| Crystal | Symmetry | Case | Method | Remark | Result |
|---|---|---|---|---|---|
| zirconium–antimony neutral-atom pair in isolation | - | lowest electronic state found | scalar-relativistic r²SCAN | - | E$_{HOMO}$ at R = 1.4 Å -4.10 eV; E$_{HOMO}$ at R = 1.5 Å -3.62 eV; E$_{HOMO}$ at R = 1.6 Å -3.58 eV; E$_{HOMO}$ at R = 1.8 Å -3.86 eV; E$_{HOMO}$ at R = 2 Å -4.29 eV; E$_{HOMO}$ at R = 2.2 Å -4.46 eV |
| diamond cubic Si | Fd$\bar{3}$m | zinc-copper pair (Zn$_{Si}$–Cu$_{i}$), charge +1, spin 1, about C3v symmetry, nucleus: Zn with 4 Si at 2.27 to 2.56 Å and 1 Cu at 2.34 Å, part of the defect, 2.55 Å from the atom with the most spin | PBEsol on HSE06 geometries | the ground state is unsure; probably depends on the cell's size; rough, as it's sensitive to the k-mesh; the isotropic part lacks core polarization | isotropic part of the zinc-67 hyperfine coupling -0.93 MHz; Zn-67 anisotropic HFCC A$_{dip}$ (A∥ = A$_{iso}$ + 2A_dip) -2.33 MHz |